## trigonal InGa3Al4N8 (indium gallium aluminum nitride) [P3m1, #156], uniaxial strain ∥ [0001]: +2.25%, transverse dimensions constant
EV93 results
harmonic mean of the directional hole effective masses: 0.811 m_e

## rhombohedral MgScInSiO6 [R3, #146], lattice parameters set to MgAlInSiO6 values
mBJ results
remark: doubtful
harmonic mean of the directional hole effective masses: 2.090 m_e

## monoclinic Ga4Al3InAs6Sb2 [Cm, #8], -1.2% axial strain in the [100] direction
DFT (r2SCAN) results
harmonic mean of the directional hole effective masses: 0.145 m_e
strain energy: 1.208 meV per atom
uniaxial tensile stress (negative in compression): -1.247 GPa

## monoclinic ZnHg2S3 (zinc mercury sulfide) [Cc, #9]
DFT (r2SCAN) results
harmonic mean of the directional hole effective masses: 0.202 m_e
optical transition energy (median): 4.498 eV

## ilmenite-type ZnSnO3 [R-3, #148]
mBJ results
remark: doubtful
harmonic mean of the directional hole effective masses: 2.865 m_e

## orthorhombic Cd5HgSTe5 [Pmm2, #25]
TASK results
harmonic mean of the directional hole effective masses: 0.277 m_e

## orthorhombic Ti2Pd2GaSb (titanium palladium gallium antimonide) [Ama2, #40]
DFT (PBEsol) results
remark: doubtful: it relaxed to a cell whose proportions differ from the given one's by over 8%
harmonic mean of the directional hole effective masses: 1.021 m_e
ΔE relative to the I-42d configuration: -1.534 meV per atom

## hexagonal PbCdSe2 (lead cadmium selenide) [P63mc, #186], -3% axial strain in the [11-20] direction
DFT (LDA) results
harmonic mean of the directional hole effective masses: 1.056 m_e
strain energy: 2.218 meV per atom
uniaxial tensile stress (negative in compression): -0.870 GPa

## rhombohedral Cs2InBiI6 (cesium indium bismuth iodide) [R3, #146]
DFT (r2SCAN) results
harmonic mean of the directional hole effective masses: 0.062 m_e

## monoclinic ordered SiS0.5Se1.5 [C2/m, #12], ordered C2/m structure with 50% unlike-atom pairs
rVV10 results
harmonic mean of the directional hole effective masses: 1.385 m_e
ΔE relative to the Cm configuration: 0.428 meV per atom
highest phonon frequency at q = 0 for the cell used in the calculation: 527.0 cm-1

## MgZnSn2O6 [R3], on the lattice of ZnCdSn2O6
DFT (PBEsol) results
harmonic mean of the directional hole effective masses: 1.952 m_e

## rhombohedral SrZnO2 (strontium zinc oxide) [R-3m, #166], -2% (10-10) biaxial strain
DFT (r2SCAN) results
harmonic mean of the directional hole effective masses: 1.353 m_e
strain energy: 6.690 meV per atom
average of the two in-plane principal stresses (tension taken as positive): -2.824 GPa

## LiNa2AgO2 [I4/mmm]
MS0 results
remark: doubtful
harmonic mean of the directional hole effective masses: 2.158 m_e

## orthorhombic GaAlSe3 (gallium aluminum selenide) [Cmc21, #36], uniaxial strain ∥ [001]: +2%, transverse dimensions constant
BEEF-vdW results
remark: doubtful: it relaxed to a cell whose proportions differ from the given one's by over 8%
harmonic mean of the directional hole effective masses: 0.728 m_e
strain energy: 1.845 meV per atom
uniaxial tensile stress (negative in compression): 1.542 GPa

## triclinic Fe4Sb4Se3S [P1, #1]
DFT (r2SCAN) results
remark: doubtful
harmonic mean of the directional hole effective masses: 0.986 m_e

## CaZrSeO6 [P312], +1.6% biaxial strain in the (11-20) plane, other dimensions held
hybrid DFT (HSE06) results
remark: doubtful
harmonic mean of the directional hole effective masses: 5.274 m_e

## monoclinic Ga2AlP3 (gallium aluminum phosphide) [Cm, #8], +2% biaxial strain in (010), no Poisson relaxation
DFT (r2SCAN) results
harmonic mean of the directional hole effective masses: 0.315 m_e
strain energy: 10.46 meV per atom
average of the two in-plane principal stresses (tension taken as positive): 4.066 GPa

## tetragonal ordered Si0.5Sn0.5 [I-4, #82], -0.8% (001) biaxial strain
DFT (r2SCAN) results
harmonic mean of the directional hole effective masses: 0.127 m_e
strain energy: 1.256 meV per atom
average of the two in-plane principal stresses (tension taken as positive): -0.938 GPa

## tetragonal CuGa2PS2 [I-4m2, #119], +1.5% axial strain in the [001] direction
DFT (PBEsol) results
harmonic mean of the directional hole effective masses: 0.268 m_e

## tetragonal SiS2 [I4/mcm, #140]
PBEsol+D3(BJ) results
remark: doubtful: it relaxed to a cell whose proportions differ from the given one's by over 8%
harmonic mean of the directional hole effective masses: 1.387 m_e

## tetragonal CsRbH2Cl4 [I422, #97]
mBJ results
remark: doubtful
harmonic mean of the directional hole effective masses: 2.646 m_e

## rhombohedral BaSrTl2I6 (barium strontium thallium iodide) [R3, #146], +4.5% axial strain in the [0001] direction
SCAN results
harmonic mean of the directional hole effective masses: 0.861 m_e
optical transition energy (median): 6.122 eV
strain energy: 1.919 meV per atom
uniaxial tensile stress (negative in compression): 0.295 GPa

## rhombohedral In2Al3AsP4 [R3m, #160], -1.6% (0001) biaxial strain
DFT (r2SCAN) results
harmonic mean of the directional hole effective masses: 0.298 m_e
strain energy: 6.317 meV per atom
average of the two in-plane principal stresses (tension taken as positive): -2.811 GPa

## Cd2Mg6S5Te3 [P3m1], +1% biaxial strain in the (0001) plane
DFT (r2SCAN) results
harmonic mean of the directional hole effective masses: 0.388 m_e
strain energy: 1.343 meV per atom
average of the two in-plane principal stresses (tension taken as positive): 0.850 GPa